Computed values

r2SCAN+rVV10 gives a surface W atom (bonded to 10 W, and to Br of the adsorbate; level with the adsorbate-free surface's top heavy atom; one of 4 alike) beside reacted HfBr4 (split into Br2Hf (on W) and 2 × Br (on W)) on adsorbate-free W (110) facet (surface concentration Γ = 0.88 nm⁻²) (remark: other products may be lower) a shortest bond length W-W of 2.69 Å, a longest bond length W-W of 3.18 Å and a bond length W-Br (to the adsorbate) of 2.68 Å.